Simulation summary

Calculations on AsCo4S4Sb3 [No. 146] with MS2 (remark: doubtful: it includes the strain energy of another functional's geometry) yield a ΔH_mix relative to CoSbS (P213) and CoAsS (P213) of 19.05 meV per atom.